Computed values

Task: estimate the GGA-PBEsol result for a (110) film of HfCo (about 9 Å thick, with Ga for the outermost Hf) (remark: doubtful).
Answer: ⟨dNN⟩ 2.545 angstrom and distance between the outermost atomic planes 6.189 angstrom

Task: estimate the GGA-PBEsol result for a (100)-oriented surface of B27 titanium monosilicide (9.7 Å film).
Answer: ⟨dNN⟩ 2.442 angstrom, height difference between the highest and lowest nuclei in the film 8.069 angstrom and minimum interatomic distance 2.367 angstrom

Q: What does PBE+D3(BJ) give for a sheet of HfTe₂ (hafnium ditelluride) [P-3m1] (3 layers)?
A: The ⟨dNN⟩ is 2.873 angstrom, the distance between the outermost atomic planes is 16.82 angstrom and the mean interlayer d-spacing is 6.609 angstrom.

Q: What does GGA-PBEsol give for a (100)-oriented surface of CoNiAl₂ [Pmma] (6.1 Å film)?
A: The ⟨dNN⟩ is 2.414 angstrom, the height difference between the highest and lowest nuclei in the film is 4.320 angstrom and the minimum interatomic distance is 2.374 angstrom.

Task: estimate the GGA-PBEsol result for a (100)-oriented surface of TiMo₅ [P2/m] (5.5 Å film).
Answer: ⟨dNN⟩ 2.516 angstrom, height difference between the highest and lowest nuclei in the film 4.000 angstrom and minimum interatomic distance 2.466 angstrom

Q: What does GGA-PBEsol give for a (11-20)-oriented surface of In₂GaP₂As [P3m1] (4.1 Å film)?
A: The ⟨dNN⟩ is 2.416 angstrom, the height difference between the highest and lowest nuclei in the film is 2.867 angstrom and the minimum interatomic distance is 2.289 angstrom.

Q: What does GGA-PBEsol give for a (100)-oriented surface of HfPtGe₂ [Pmn2₁] (3.8 Å film)?
A: The ⟨dNN⟩ is 2.530 angstrom, the height difference between the highest and lowest nuclei in the film is 2.245 angstrom and the minimum interatomic distance is 2.464 angstrom.

Task: estimate the GGA-PBE result for the (110) surface of β1-Cu3Al [Fm-3m] (8.3 Å film).
Answer: ⟨dNN⟩ 2.486 angstrom, height difference between the highest and lowest nuclei in the film 6.780 angstrom and minimum interatomic distance 2.463 angstrom

Q: What does GGA-PBEsol give for a (11-20)-oriented surface of GeSiC₂ [R3m] (4.7 Å film)?
A: The ⟨dNN⟩ is 1.669 angstrom, the height difference between the highest and lowest nuclei in the film is 3.844 angstrom and the minimum interatomic distance is 1.342 angstrom.

Q: What does GGA-PBE give for a (11-20)-oriented surface of In₂PSb [R3m] (4.4 Å film)?
A: The ⟨dNN⟩ is 2.602 angstrom, the height difference between the highest and lowest nuclei in the film is 3.204 angstrom and the minimum interatomic distance is 2.521 angstrom.

Task: estimate the r²SCAN result for a (11-20)-oriented surface of PdTeSe [P3m1] (9.8 Å film).
Answer: ⟨dNN⟩ 2.514 angstrom, height difference between the highest and lowest nuclei in the film 7.575 angstrom and minimum interatomic distance 2.456 angstrom

Task: estimate the GGA-PBEsol result for a (100)-oriented surface of Ga₃N₂As [Imm2] (6.9 Å film).
Answer: ⟨dNN⟩ 1.984 angstrom, height difference between the highest and lowest nuclei in the film 6.417 angstrom and minimum interatomic distance 1.864 angstrom

Q: What does GGA-PBEsol give for a (10-10)-oriented surface of CoMn [R-3m] (3.5 Å film) (remark: doubtful)?
A: The ⟨dNN⟩ is 2.257 angstrom, the height difference between the highest and lowest nuclei in the film is 2.464 angstrom and the minimum interatomic distance is 2.241 angstrom.

Task: estimate the GGA-PBEsol result for a (10-10) film of NbN (niobium nitride) (about 10 Å thick, with Hf for the outermost Nb).
Answer: ⟨dNN⟩ 2.158 angstrom, distance between the outermost atomic planes 9.114 angstrom and shortest interatomic distance between a substituted site and the remainder of the film 2.141 angstrom

Task: estimate the GGA-PBE result for a (110)-oriented surface of TiTaO₄ [I4₁md] (4.8 Å film).
Answer: ⟨dNN⟩ 1.895 angstrom, height difference between the highest and lowest nuclei in the film 4.524 angstrom and minimum interatomic distance 1.868 angstrom

Q: What does GGA-PBEsol give for the (100) surface of AgAuPdSn [Pmn21] (7.0 Å film)?
A: The ⟨dNN⟩ is 2.825 angstrom, the height difference between the highest and lowest nuclei in the film is 4.873 angstrom and the minimum interatomic distance is 2.757 angstrom.

Q: What does GGA-PBEsol give for the (100) surface of NiSi2P3 [Imm2] (10.5 Å film)?
A: The ⟨dNN⟩ is 2.217 angstrom, the height difference between the highest and lowest nuclei in the film is 10.23 angstrom and the minimum interatomic distance is 2.151 angstrom.

Q: What does GGA-PBE give for the (100) surface of Cd2ZnTe3 [I-4m2] (9.1 Å film)?
A: The ⟨dNN⟩ is 2.734 angstrom, the height difference between the highest and lowest nuclei in the film is 7.432 angstrom and the minimum interatomic distance is 2.628 angstrom.

Q: What does GGA-PBE give for a (110)-oriented surface of MnNiAl₂ [P4/mmm] (7.9 Å film)?
A: The ⟨dNN⟩ is 2.479 angstrom, the height difference between the highest and lowest nuclei in the film is 6.161 angstrom and the minimum interatomic distance is 2.420 angstrom.

Task: estimate the rev-vdW-DF2 result for a sheet of BN (boron nitride) [P-6m2] (1 layer).
Answer: ⟨dNN⟩ 1.450 angstrom, distance between the outermost atomic planes 0.000 angstrom and a 2.512 angstrom

Q: What does GGA-PBEsol give for a (10-11)-oriented surface of GaAlO₃ [R-3] (4.0 Å film)?
A: The ⟨dNN⟩ is 1.833 angstrom, the height difference between the highest and lowest nuclei in the film is 2.615 angstrom and the minimum interatomic distance is 1.819 angstrom.

Task: estimate the GGA-PBEsol result for the (110) surface of HfSiO4 [I41/amd] (7.0 Å film).
Answer: ⟨dNN⟩ 1.730 angstrom, height difference between the highest and lowest nuclei in the film 6.559 angstrom and minimum interatomic distance 1.638 angstrom

Q: What does GGA-PBE give for a (11-20)-oriented surface of GaAlNP [R3m] (5.3 Å film)?
A: The ⟨dNN⟩ is 1.989 angstrom, the height difference between the highest and lowest nuclei in the film is 4.344 angstrom and the minimum interatomic distance is 1.811 angstrom.

Task: estimate the GGA-PBEsol result for a (11-20) film of MgZnSe2 (about 10 Å thick, with O for the outermost Se).
Answer: ⟨dNN⟩ 2.163 angstrom, distance between the outermost atomic planes 6.630 angstrom and shortest interatomic distance between a substituted site and the remainder of the film 1.884 angstrom

Q: What does GGA-PBEsol give for a (10-10)-oriented surface of WN (tungsten mononitride) [P6₃mc] (10.0 Å film)?
A: The ⟨dNN⟩ is 1.982 angstrom, the height difference between the highest and lowest nuclei in the film is 8.689 angstrom and the minimum interatomic distance is 1.947 angstrom.

Q: What does r²SCAN+D3(BJ) give for a sheet of 4H(b)-tantalum diselenide (1 layer)?
A: The ⟨dNN⟩ is 2.594 angstrom, the distance between the outermost atomic planes is 3.258 angstrom and the a is 3.497 angstrom.

Task: estimate the GGA-PBE result for the (11-20) surface of trigonal BaSi2 [P-3m1] (12.2 Å film).
Answer: ⟨dNN⟩ 2.741 angstrom, height difference between the highest and lowest nuclei in the film 10.87 angstrom and minimum interatomic distance 2.382 angstrom

Q: What does GGA-PBE give for a (110)-oriented surface of Sc₄InN₅ [I4/mmm] (9.1 Å film)?
A: The ⟨dNN⟩ is 2.207 angstrom, the height difference between the highest and lowest nuclei in the film is 7.022 angstrom and the minimum interatomic distance is 2.172 angstrom.

Q: What does GGA-PBE give for a (001)-oriented surface of TiSi2-type titanium digermanide (6.6 Å film)?
A: The ⟨dNN⟩ is 2.668 angstrom, the height difference between the highest and lowest nuclei in the film is 4.649 angstrom and the minimum interatomic distance is 2.595 angstrom.

Task: estimate the GGA-PBEsol result for a (110)-oriented surface of L10 PdNi (11.3 Å film).
Answer: ⟨dNN⟩ 2.547 angstrom, height difference between the highest and lowest nuclei in the film 9.487 angstrom and minimum interatomic distance 2.489 angstrom

Q: What does GGA-PBEsol give for the (100) surface of ScGaN2 [Pmn21] (8.3 Å film)?
A: The ⟨dNN⟩ is 1.939 angstrom, the height difference between the highest and lowest nuclei in the film is 6.922 angstrom and the minimum interatomic distance is 1.857 angstrom.

Q: What does GGA-PBEsol give for a (11-20)-oriented surface of Ba₂Ag₂CS [P-6m2] (6.4 Å film)?
A: The ⟨dNN⟩ is 2.557 angstrom, the height difference between the highest and lowest nuclei in the film is 5.805 angstrom and the minimum interatomic distance is 2.079 angstrom.